HSE06, as a correction to r2SCAN+rVV10 predicts that the (010) surface of AgCd2GaSe4 [Cm] has a HSE06 depth of the valence band maximum below the vacuum level of 5.62 eV and an EA (HSE06, most stable surface) of 4.91 eV.

HSE06, as a correction to r2SCAN+rVV10 gives a (001)-oriented surface of SbAsSe₃ [Pnma, orthorhombic] a HSE06 depth of the valence band maximum below the vacuum level of 5.23 eV and a HSE06 electron affinity of 4.37 eV.

HSE06, as a correction to r2SCAN+rVV10 gives the (10-11) surface of SrCo2F6 [P-31m] (remark: about 0.9 eV more on a face of like energy) a HSE06 depth of the valence band maximum below the vacuum level of 6.96 eV and an EA (HSE06, most stable surface) of 1.89 eV.

HSE06, as a correction to r2SCAN+rVV10 predicts that a (010)-oriented surface of CsSmZnTe₃ (cesium samarium zinc telluride) [Cmcm, orthorhombic] (remark: 4f levels left out) has a HSE06 depth of the valence band maximum below the vacuum level of 3.16 eV and an EA (HSE06, most stable surface) of 1.28 eV.

HSE06, as a correction to r2SCAN+U+rVV10 predicts that a (110)-oriented surface of BaSrNiWO₆ [F4̄3m, cubic] (remark: about 1.0 eV less on a face of like energy) has a HSE06 depth of the valence band maximum below the vacuum level of 7.13 eV and an EA (HSE06, most stable surface) of 2.60 eV.

HSE06, as a correction to r2SCAN+rVV10 predicts that the (100) surface of Mn2GeSe4 [Pnma] has a HSE06 depth of the valence band maximum below the vacuum level of 6.11 eV and an EA (HSE06, most stable surface) of 4.79 eV.

HSE06, as a correction to r2SCAN+rVV10 gives a (001)-oriented surface of CdIn₂F₄ (cadmium indium fluoride) [I4/mmm, tetragonal] a HSE06 depth of the valence band maximum below the vacuum level of 4.62 eV and a HSE06 electron affinity of 3.46 eV.

HSE06, as a correction to r2SCAN+rVV10 predicts that the (010) surface of Mg2CdTe3 [Cc] has a HSE06 depth of the valence band maximum below the vacuum level of 6.19 eV and a HSE06 electron affinity of 3.32 eV.